Calculated properties

Calculations on Sr2In3GaO8 in R-3m with MACE-MPA-0 (machine-learned potential) yield a ΔE$_f$ of -2.12 eV atom⁻¹.